First-principles data

Formula  Case  Functional  Result
ZrO₂ + 3.12 at.% Be (cation basis), orthorhombic Pbca, antipolar, with 1.56% of O sites empty to balance the dopant charge  in-plane cell vectors of the polar phase's (001) plane scaled by -2% biaxial strain, own orientation of lowest energy, one special quasi-random Zr₃₁BeO₆₃ cell  r2SCAN+rVV10  mean Bader charge of Be 1.76 e; mean Bader charge of Zr 2.69 e; mean Bader charge of O -1.35 e
HfO₂ + 3.12 at.% Be (cation basis), orthorhombic Pbca, antipolar, with 1.56% of O sites empty to balance the dopant charge  in-plane cell vectors of the polar phase's (001) plane scaled by 0% biaxial strain, own orientation of lowest energy, one special quasi-random Hf₃₁BeO₆₃ cell  r2SCAN+rVV10  mean Bader charge of Be 1.76 e; mean Bader charge of Hf 2.73 e; mean Bader charge of O -1.37 e